Calculated properties

Task: estimate the r2SCAN+rVV10 result for PaHTeSe [R3m].
Answer: energy above the hull (EAH) 0.0 meV per atom, atomization energy per atom 4.71 eV atom⁻¹, ρ 7.75 g/cm3 and formation enthalpy with spin-orbit coupling -1.138 eV atom⁻¹

Task: estimate the HSE06 result for LiSb4F13 [I-4, no. 82].
Answer: theoretical smallest direct gap 6.21 eV, theoretical band gap with SOC 6.02 eV and theoretical Eg^dir (with SOC) 6.15 eV

Q: What does r2SCAN+U+rVV10 give for the sodium lithium manganese bromide Na2LiMnBr6 [P1, no. 1]?
A: The magnetic moment per atom is 0.40 μ_B/atom.

Q: What does r²SCAN give for YAu2Zn intermetallic [Fm-3m, no. 225]?
A: The N_4d(EF) of Y in states/(eV·Y atom) is 0.95, the N_5d(EF) of Au in states/(eV·Au atom) is 0.073 and the N_3d(EF) of Zn in states/(eV·Zn atom) is 0.006.

Task: estimate the r²SCAN result for MgIrSn [F-43m].
Answer: formation energy from the elements -0.40 eV atom⁻¹

Q: What does r²SCAN give for RaTe2O6 [Cmcm, no. 63]?
A: The tellurium 5s occupation number per atom is 1.0, the normalized first moment of the occupied Te 5s projected density of states about the VBM is -9.02 eV, the tellurium 5p occupation number per atom is 1.6, the normalized first moment of the occupied Te 5p projected density of states about the VBM is -5.19 eV, the oxygen 2p occupation number per atom is 5.1 and the normalized first moment of the occupied O 2p projected density of states about the VBM is -2.84 eV.

Q: What does r²SCAN give for Gd4TiO4Te4 [C2/m]?
A: The magnitude of ms(Gd) with SOC is 6.82 Bohr magnetons and the net spin moment μS from a spin-orbit calculation is 0.11 μB per formula unit.

Q: What does r2SCAN+rVV10 give for C4H10Cl2FeN2 [C2/c, no. 15]?
A: The chlorine electric field gradient (Vzz) is -5.81 ×10²¹ V/m², the EFG asymmetry (Cl) is 0.43, the Cl quadrupolar coupling magnitude is 11.5 MHz and the frequency of the uppermost Cl NQR line is 5.92 MHz.

Q: What does r²SCAN give for the titanium chromium boride TiCrB3 [Cmcm, no. 63]?
A: The magnetic moment per atom is 0.00 μ_B/atom.

Task: estimate the r²SCAN result for the tantalum cobalt phosphide Ta2CoP [P21/m, no. 11].
Answer: formation energy from the elements -0.67 eV atom⁻¹

Task: estimate the r2SCAN+rVV10 shifted to the HSE06 gap result for SrLaAgTeSe2 [Cmcm, no. 63].
Answer: refractive index at 589 nm for light polarized along a 2.89, real part of the refractive index for E ∥ b at 589 nm 2.82 and index of refraction along c at a wavelength of 589 nm 2.85

Q: What does r2SCAN+U give for Sr3Co2O5Cl2 [Imm2, no. 44]?
A: The bandgap pressure coefficient αP is 6.9 meV/GPa, the theoretical ∂Eg/∂(ln V) is -0.43 eV, the theoretical volume deformation potential of the minimum direct band gap is -0.18 eV, the d ln M/d ln V is 0.08 and the bulk modulus (K) is 62.4 GPa.

Q: What does r²SCAN give for the lead bismuth neptunium oxide PbBi2NpO8 [Cmmm, no. 65]?
A: The shortest Np–O distance is 2.00 Å, the shortest Bi–O distance is 2.21 Å and the shortest Pb–O distance is 2.34 Å.

Q: What does r2SCAN+rVV10 give for the francium rhenium bromide FrReBr6 [C2/c, no. 15]?
A: The magnitude of ms(Re) with SOC is 1.36 Bohr magnetons and the net spin moment μS from a spin-orbit calculation is 1.95 μB per formula unit.

Q: What does r²SCAN give for Ba2ZnGa3Ge4 [P-4m2]?
A: The L* value is 79, the CIELAB a* is -1, the colour coordinate b* is -3 and the CIE 1976 a,b chroma is 3.

Task: estimate the r²SCAN result for Fe4RhIr3 intermetallic [Pmmm, no. 47].
Answer: N_3d(EF) of Fe in states/(eV·Fe atom) 0.20, N_4d(EF) of Rh in states/(eV·Rh atom) 0.50 and N_5d(EF) of Ir in states/(eV·Ir atom) 0.19

Q: What does r2SCAN+U give for the actinium cobalt scandium oxide Ac2CoScO6 [C2/m, no. 12]?
A: The Sc quadrupolar coupling magnitude is 1.43 MHz, the frequency of the uppermost Sc NQR line is 0.298 MHz, the actinium electric field gradient (Vzz) is -6.45 ×10²¹ V/m² and the EFG asymmetry (Ac) is 0.89.

Q: What does r²SCAN give for the nickel ruthenium silicide Ni3RuSi4 [Pm, no. 6]?
A: The 46 component of the elastic stiffness tensor in Voigt notation is 5.0 GPa.

Q: What does r²SCAN give for LaPd2Au3 [Imm2]?
A: The Drude plasma energy ħΩ_p is 2.78 eV, the Fermi-surface rms average of vF is 5.82 ×10⁵ m/s, the ρλ is 39.1 ×10⁻¹⁶ Ω m², the smallest principal plasma frequency is 2.39 eV, the highest plasma frequency ωp in any direction is 3.16 eV and the resistivity × MFP along the best axis is 31.7 ×10⁻¹⁶ Ω m².

Task: estimate the r2SCAN+rVV10 result for Rb3InSb2 [Ibam].
Answer: electron effective mass 0.17 m_0

Task: estimate the r2SCAN+rVV10 result for NbSe5 [Cmcm].
Answer: N_4d(EF) of Nb in states/(eV·Nb atom) 0.36 and N_4p(EF) of Se in states/(eV·Se atom) 0.20

Q: What does r²SCAN give for Ba7Ca2 [P-31m]?
A: The average volume per atom is 62.7 Å³/atom.

Task: estimate the r2SCAN shifted to the HSE06 gap result for thortveitite-type Sc2Ge2O7.
Answer: photon energy at which the direct absorption coefficient reaches 1 μm⁻¹ 6.38 eV, theoretical absorption onset relative to the band gap 0.04 eV, photon energy at which the direct absorption coefficient reaches 10 μm⁻¹ 6.76 eV, optical absorption coefficient for vertical transitions at a wavelength of 589 nm 0.00 per μm and photovoltaic efficiency limit of a 0.5 μm film from direct optical transitions 0.0 %

Task: estimate the r2SCAN+rVV10 result for ordered Mg0.5Hg0.5Se [Cm, no. 8].
Answer: formation energy from the elements -0.81 eV atom⁻¹

Task: estimate the r²SCAN result for ZnSnTeO6 [P-31c, no. 163].
Answer: electron effective mass 0.24 m_0

Task: estimate the r²SCAN result for MgTiCuZn [F-43m] (remark: metallic, and in good metals electrons carry most of the heat).
Answer: electronic thermal conductivity LσT at room temperature (Wiedemann–Franz) 40 W/m·K, bulk/shear modulus ratio 1.81, speed of longitudinal sound waves 5.67 km s⁻¹, transverse acoustic velocity 3.20 km s⁻¹, average elastic wave velocity vm 3.56 km s⁻¹, Debye temperature θD 429 K and minimum lattice thermal conductivity 1.1 W/m·K

Q: What does r2SCAN+rVV10 give for TiSeS [P21/m, no. 11]?
A: The Drude plasma energy ħΩ_p is 0.93 eV, the Fermi-surface rms average of vF is 3.00 ×10⁵ m/s, the ρλ is 199 ×10⁻¹⁶ Ω m², the smallest principal plasma frequency is 0.35 eV, the highest plasma frequency ωp in any direction is 1.18 eV and the resistivity × MFP along the best axis is 142 ×10⁻¹⁶ Ω m².

Task: estimate the r²SCAN result for the promethium bismuth oxide Pm6BiO12 [R-3, no. 148].
Answer: total spin magnetization (SOC included, 4f moments excluded) 0.99 μB per formula unit

Q: What does r2SCAN shifted to the HSE06 gap give for Eu3(BO3)2F3 [C2/c, no. 15]?
A: The photon energy at which the direct absorption coefficient reaches 1 μm⁻¹ is 2.90 eV, the theoretical absorption onset relative to the band gap is 0.02 eV, the photon energy at which the direct absorption coefficient reaches 10 μm⁻¹ is 2.90 eV, the optical absorption coefficient for vertical transitions at a wavelength of 589 nm is 0.00 per μm and the photovoltaic efficiency limit of a 0.5 μm film from direct optical transitions is 5.8 %.

Task: estimate the r2SCAN+rVV10 result for Ag5PSe4Br2 [Amm2].
Answer: electron effective mass 0.20 m_0

Task: estimate the r²SCAN result for Ca2PdAg intermetallic [Fm-3m, no. 225].
Answer: electronic density of states at the Fermi level N(EF) 0.47 per eV per atom

Q: What does r²SCAN give for the strontium calcium hafnium oxide SrCaHf2O6 [Imm2, no. 44]?
A: The energy above the hull (EAH) is 20 meV per atom, the atomization energy per atom is 7.00 eV atom⁻¹, the ρ is 7.27 g/cm3 and the formation enthalpy with spin-orbit coupling is -3.630 eV atom⁻¹.